Simulation summary

| Crystal | Case | Theory | Remark | Result |
|---|---|---|---|---|
| isolated system of one neutral krypton atom and one neutral iridium atom | lowest electronic state found, relative to the separate atoms | scalar-relativistic MP2 | not checked against measurements; lacks spin-orbit coupling, which matters here | interatomic potential energy U(r) at r = 1.8 Å 5.540 eV; interatomic potential energy U(r) at r = 2 Å 1.913 eV; interatomic potential energy U(r) at r = 2.2 Å 0.592 eV; interatomic potential energy U(r) at r = 2.4 Å 0.392 eV; interatomic potential energy U(r) at r = 2.6 Å 0.203 eV |
| isolated system of one neutral zinc atom and one neutral krypton atom | lowest electronic state found, relative to the separate atoms | scalar-relativistic LDA | not checked against measurements | interatomic potential energy U(r) at r = 0.6 Å 971.1 eV; interatomic potential energy U(r) at r = 0.7 Å 553.0 eV; interatomic potential energy U(r) at r = 0.8 Å 314.3 eV; interatomic potential energy U(r) at r = 0.9 Å 187.9 eV; interatomic potential energy U(r) at r = 1 Å 117.7 eV; interatomic potential energy U(r) at r = 1.1 Å 76.15 eV |